- α-cristobalite SiO2(101) with 4.9 single silanols per nm², etch step (*O)3Si(OCH3) + HF(g) → (*O)2SiF(OCH3) + *OH (HF breaking the Si-O back bond), 1.63 nm² cell: r2SCAN+rVV10 Si-F distance at the transition state (a bond that the reaction forms) 1.93 Å, O-H distance at the transition state (a bond that the reaction forms) 1.11 Å, scissile F–H bond length in the transition structure 1.27 Å, scissile Si–O bond length in the transition structure 1.78 Å, lower-bound value of the transition structure's imaginary frequency 512 cm⁻¹